Simulation summary

crystal & symmetry & theory & result \\
\hline
MoNi2Pd & Pmmm & DFT (r2SCAN) & resistivity–mean free path product along the worst axis 10.3 ×10⁻¹⁶ Ω m² \\
Pt$_{4}$CrY$_{2}$Ge$_{3}$ & P$\bar{4}$m2 & DFT (r2SCAN) & resistivity–mean free path product along the worst axis 48.0 ×10⁻¹⁶ Ω m² \\
In$_{3}$Zr$_{12}$Sb & Pmmm & DFT (r2SCAN) & resistivity–mean free path product along the worst axis 23.7 ×10⁻¹⁶ Ω m²; spin polarisation of the current 10 % \\
Sn$_{3}$MgSc & Pbcm & DFT (r2SCAN) & resistivity–mean free path product along the worst axis 24.9 ×10⁻¹⁶ Ω m² \\
Rh$_{2}$SrP$_{4}$ & I4/mmm & DFT (r2SCAN) & resistivity–mean free path product along the worst axis 25.2 ×10⁻¹⁶ Ω m² \\
LaCa$_{5}$ & P$\bar{6}$2m & DFT (r2SCAN) & resistivity–mean free path product along the worst axis 76.8 ×10⁻¹⁶ Ω m² \\
In$_{3}$Pd$_{4}$Ba$_{2}$Sb & P$\bar{4}$m2 & DFT (r2SCAN) & resistivity–mean free path product along the worst axis 60.1 ×10⁻¹⁶ Ω m² \\
InRhPt$_{2}$ & I4/mmm & DFT (r2SCAN) & resistivity–mean free path product along the worst axis 13.6 ×10⁻¹⁶ Ω m²; spin polarisation of the current 42 % \\